Calculated properties

Q: What does r2SCAN+rVV10 give for Tl3PbIn3I8 [R-3m]?
A: The volume is 43.6 Å³/atom.

Q: What does r²SCAN give for CrHf3Se6 [R-3]?
A: The shear modulus is 35.2 GPa, the Young's modulus is 84.9 GPa, the Poisson ratio is 0.21, the density is 7.62 g/cm³, the hydrostatic bulk modulus is 46.1 GPa and the universal anisotropy index is 0.56.

Q: What does r²SCAN give for TiMo5 [C2/m]?
A: The elastic constant (C44) is 92.2 GPa, the elastic constant (C55) is 95.9 GPa, the elastic constant (C66) is 135 GPa, the elastic constant (C15) is -18.8 GPa, the elastic constant (C25) is -18.5 GPa and the elastic constant (C35) is 27.9 GPa.

Task: estimate the r²SCAN result for NpB12 [Fm-3m].
Answer: magnetisation 0.41 T and spin polarisation at Fermi level 56 %

Task: estimate the r²SCAN result for the 193Ir Mössbauer spectrum of La2Ir3Ga [R-3m].
Answer: isomer shift against Ir metal (Ir) 0.49 mm/s

Q: What does r²SCAN give for ScNiAl3 [Pnma]?
A: The volume is 16.1 Å³/atom.

Q: What does r2SCAN+rVV10 give for Sb3Br2F16 [C2/c]?
A: The mean Bader charge (Sb) is 3.38 e, the mean Bader charge (Br) is 0.47 e and the mean Bader charge (F) is -0.69 e.

Q: What does r²SCAN give for Fe3Rh12Al [P4/mmm]?
A: The field gradient Vzz (Al) is -0.07 ×10²¹ V/m², the field gradient's asymmetry (Al) is 0.00, the quadrupole coupling size (Al) is 0.253 MHz and the highest NQR line (Al) is 0.076 MHz.

Q: What does r²SCAN give for FeCo2 [P4/mmm]?
A: The nearest neighbours (Co–Co) is 2.44 Å and the nearest neighbours (Fe–Co) is 2.44 Å.

Task: estimate the r²SCAN result for TlNi2S2 [I4/mmm].
Answer: reflectance (450 nm) 27 %, reflectance (550 nm) 36 %, reflectance (633 nm) 30 % and reflectance (650 nm) 30 %

Task: estimate the r²SCAN result for Cu3Al [P4/mmm].
Answer: permittivity at 633 nm (ε1) -14 and permittivity at 633 nm (ε2) 5.9

Q: What does r2SCAN shifted to the HSE06 gap give for KNdP4O12 [C2/c]?
A: The refractive index at 589 nm (along b) is 1.60, the refractive index at 589 nm (at 9° from a) is 1.61 and the refractive index at 589 nm (nearly perpendicular to the ab plane) is 1.63.
When KNdP4O12 (monoclinic, P21) is measured, the refractive index is 1.6.

Q: What does r2SCAN+U shifted to the HSE06 gap give for SrMnIrO6 [P312]?
A: The refractive index at long wavelengths is 2.41, the electronic permittivity is 5.83, the refractive index at 589 nm is 2.80, the birefringence at long wavelengths is 0.228, the birefringence at 589 nm is 0.075 and the onset of direct absorption at 1 per μm is 2.07 eV.

Q: What does r2SCAN+rVV10 give for BaAg2SiTe2S2 [Fmm2]?
A: The distance to the next valence band is 0.79 eV.

Task: estimate the r2SCAN+rVV10 result for GeSbCl [P2/m].
Answer: field gradient Vzz (Ge) 13.7 ×10²¹ V/m², field gradient's asymmetry (Ge) 0.18, quadrupole coupling size (Ge) 64.7 MHz, highest NQR line (Ge) 10.8 MHz, field gradient Vzz (Sb) -17.8 ×10²¹ V/m² and field gradient's asymmetry (Sb) 0.00

Q: What does r²SCAN give for Ca5Rh2Zn5 [C2/m]?
A: The interband ε2 (3 eV) is 7.6 and the interband ε2 (5 eV) is 3.0.

Task: estimate the r2SCAN+rVV10 result for PuI2Cl6 [C2/c].
Answer: band centre from the valence band top (filled shells, Cl 3p) -2.95 eV

Task: estimate the r²SCAN result for Ti2AuIn [Pmmn].
Answer: electrons per atom (filled shells, Ti 3d) 2.9, band centre from the Fermi level (filled shells, Ti 3d) -1.63 eV, electrons per atom (filled shells, Au 5d) 9.5, band centre from the Fermi level (filled shells, Au 5d) -5.30 eV, electrons per atom (filled shells, In 5s) 1.3 and band centre from the Fermi level (filled shells, In 5s) -6.37 eV

Task: estimate the r2SCAN shifted to the HSE06 gap result for Ca2B8O15 [P-1].
Answer: refractive index at long wavelengths 1.61, electronic permittivity 2.60, refractive index at 589 nm 1.63, birefringence at long wavelengths 0.114, birefringence at 589 nm 0.143 and Abbe number 31

Q: What does r²SCAN give for YMnFe4 [F-43m]?
A: The mean Bader basin volume (Y) is 14.2 Å³, the mean Bader basin volume (Mn) is 15.2 Å³ and the mean Bader basin volume (Fe) is 15.1 Å³.

Q: What does r²SCAN give for CaPt3O4 [Pm-3n]?
A: The interband ε2 (3 eV) is 8.3 and the interband ε2 (5 eV) is 4.2.

Task: estimate the r²SCAN result for Zr2MoGa [P4/mmm].
Answer: electrons per atom (filled shells, Zr 4d) 3.0, band centre from the Fermi level (filled shells, Zr 4d) -1.72 eV, electrons per atom (filled shells, Mo 4d) 5.4, band centre from the Fermi level (filled shells, Mo 4d) -1.49 eV, electrons per atom (filled shells, Ga 4s) 1.1 and band centre from the Fermi level (filled shells, Ga 4s) -6.60 eV

Task: estimate the r2SCAN+U result for FeAuO4 [I41md].
Answer: mean Bader basin volume (Fe) 7.5 Å³, mean Bader basin volume (Au) 12.2 Å³ and mean Bader basin volume (O) 11.4 Å³

Task: estimate the r2SCAN+rVV10 result for Na3LiNp2Te6 [C2/m].
Answer: mean Bader basin volume (Na) 10.1 Å³, mean Bader basin volume (Li) 4.5 Å³, mean Bader basin volume (Np) 22.4 Å³ and mean Bader basin volume (Te) 48.7 Å³

Task: estimate the r2SCAN+rVV10 result for HfSnTe4 [Cmc21].
Answer: elastic constant (C11) 83.5 GPa, elastic constant (C12) 14.5 GPa, elastic constant (C13) 14.1 GPa, elastic constant (C22) 28.0 GPa, elastic constant (C23) 13.3 GPa and elastic constant (C33) 64.1 GPa

Task: estimate the r2SCAN+U result for MgMn2F6 [P42/mnm].
Answer: distance to the next valence band of its spin 0.00 eV

Task: estimate the r²SCAN result for YSc5Ag4 [P4/mmm].
Answer: absorption of a small sphere in water (400 to 700 nm) 27 μm²/μm³ and absorption of a small sphere in water (700 to 1350 nm) 8.7 μm²/μm³

Task: estimate the r2SCAN+U result for Li5MnOF5 [P-6m2].
Answer: volume 10.3 Å³/atom

Task: estimate the r²SCAN result for Ti3Ir2CuGaAl2 [Amm2].
Answer: states at the Fermi level per eV per atom of its element (Ti 3d) 0.53, states at the Fermi level per eV per atom of its element (Ir 5d) 0.19, states at the Fermi level per eV per atom of its element (Cu 3d) 0.067, states at the Fermi level per eV per atom of its element (Ga 4s) 0.042, states at the Fermi level per eV per atom of its element (Ga 4p) 0.081 and states at the Fermi level per eV per atom of its element (Al 3p) 0.072

Q: What does r²SCAN give for Ti2Ni2PdPtAl2 [P-4m2]?
A: The mean Bader charge (Ti) is 1.50 e, the mean Bader charge (Ni) is -0.94 e, the mean Bader charge (Pd) is -1.92 e, the mean Bader charge (Pt) is -2.50 e and the mean Bader charge (Al) is 1.65 e.

Task: estimate the r²SCAN result for Y3Cu2Al9 [Immm].
Answer: mean Bader basin volume (Y) 16.3 Å³, mean Bader basin volume (Cu) 21.3 Å³ and mean Bader basin volume (Al) 18.3 Å³

Q: What does r²SCAN give for Er2RuIn [P4/mmm]?
A: The mean interband ε2 from 800 to 2500 nm is 22.